| Formula | Symmetry | Method | E<sub>g</sub> (r2SCAN+SOC) [eV] |
|---|---|---|---|
| ordered Cs<sub>0.5</sub>K<sub>0.5</sub>SbO<sub>2</sub> | C2 | r2SCAN with spin–orbit coupling | 2.71 |